r2SCAN run on amorphous InGaZnO4 (cooled at 3 K/ps), O atom (bonded to 3 In and 1 Ga; 3.30 Å from the defect) at an O vacancy holding one H (charge +1; as H on metal; the missing O was bonded to 1 In, 1 Ga and 1 Zn; nearest metals Zn at 1.8 Å, In at 2.0 Å, Ga at 2.5 Å, Ga at 3.3 Å and In at 3.7 Å) (remark: such values missed their lab check; a learned potential made the glass) finished: quadrupole coupling C_Q of ¹⁷O = 3.35 MHz, field-gradient asymmetry η = 0.69